First-principles data

crystal; case; method; total energy with respect to the rutile-type structure [meV atom⁻¹]
rutile magnesium difluoride; started as Pnnm; DFT (r2SCAN); 0.00